- Li3Cu2P2 (P-4m2), element: Li: r²SCAN mean binding energy of lithium in the interstices 0.86 eV atom⁻¹, average open-circuit voltage (OCV) for Li insertion 0.86 V, volumetric swelling on lithium uptake 6.6 %, energy of the Li-filled structure relative to competing phases 78 meV per atom